With r²SCAN, we obtain for Mo3MnB3 (molybdenum manganese boride) (Cmcm) a n(Mo 4d) per atom summed over filled states of 5.1, an occupied Mo 4d band centre relative to EF of -3.52 eV, a n(Mn 3d) per atom summed over filled states of 5.8, an occupied Mn 3d band centre relative to EF of -2.62 eV, a n(B 2p) per atom summed over filled states of 2.5 and an occupied B 2p band centre relative to EF of -4.84 eV.
Calculations on MnPd3Ag (P21/m) with r²SCAN yield a plasma energy ħω_p of 3.93 eV, an RMS Fermi velocity of 5.09 ×10⁵ m/s, a ρ0λ product of 17.9 ×10⁻¹⁶ Ω m², a min. plasma freq. of 3.48 eV, a plasma frequency along the direction where it is highest of 4.38 eV and a resistivity–mean free path product along the best axis of 16.1 ×10⁻¹⁶ Ω m².
Calculations on the Y-Pt-Cu compound YPt2Cu3 (P6/mmm) with r²SCAN yield a bare Drude plasma energy of 4.78 eV, a minimum Drude plasma frequency over polarization directions of 4.17 eV, a Q_LSP (−ε′/ε″) at 633 nm of 0.48, a solar absorptance αs (opaque) of 34 %, a visible light transmittance of a 10 nm film of 32 % and a hyperbolic spectral bandwidth Δ(ħω) of 0.00 eV.
With HSE, we obtain for Sr3InP3 (strontium indium phosphide) (Pnma) a theoretical bandgap energy of 1.43 eV.
With r²SCAN, we obtain for the La-Sc-Mg compound La2ScMg5 (I4/mmm) (remark: metallic, and in good metals electrons carry most of the heat) a bulk-to-shear modulus ratio of 2.02, a longitudinal sound velocity of 4.28 km/s, a transverse speed of sound of 2.34 km/s, an average sound velocity of 2.61 km/s, a TD of 260 K and a minimal lattice thermal conductivity (k_min) of 0.56 W/(m·K).
Calculations on the Ni-Cu-Sn compound NiCu2Sn4 (C2/m) with r²SCAN yield a n(Sn 5p) per atom summed over filled states of 2.7 and an occupied Sn 5p band centre relative to EF of -3.65 eV.
With r²SCAN, we obtain for the Ti-Ni-Zn compound TiNi12Zn3 (P4/mmm) a μ_0M_s of 0.29 T and a spin polarisation P(EF) of -65 %.
Calculations on B1 C2 Y2 (I4/mmm) with r²SCAN yield a small-sphere absorption in water over the 400–700 nm range of 20 μm²/μm³ and a small-sphere absorption in water over the 700–1350 nm range of 7.9 μm²/μm³.
Calculations on the Sc-Ni-Ga compound Sc2Ni2Ga3 (C2/m) with r²SCAN yield a volume of 15.5 Å3/atom.
Calculations on N2 Pa2 Po1 (I4/mmm) with r²SCAN yield a 450 nm reflectance of 36 %, a 550 nm reflectance of 34 %, a 633 nm reflectance of 31 % and a 650 nm reflectance of 31 %.
Calculations on the Sr-Zn-In compound Sr2ZnIn (P4/mmm) with r²SCAN yield a volume of 31.4 Å3/atom.
With r²SCAN+rVV10, we obtain for RbAg2IrBr8 (rubidium silver iridium bromide) (P-1) a dNN(Ir–Br) of 2.45 angstrom, a dNN(Ag–Br) of 2.60 angstrom and a dNN(Rb–Br) of 3.39 angstrom.